Simulation summary

At the r2SCAN meta-GGA level, interstitial N in W2C (P-31m) (another low site, N takes a site of C and pushes that atom out, N next to 6 W and 1 C, host C displaced off the lattice sites, 0.23 Å from the nearest ideal C site) shows a shortest nitrogen-tungsten distance of 2.08 Å and a shortest nitrogen-carbon distance of 2.57 Å.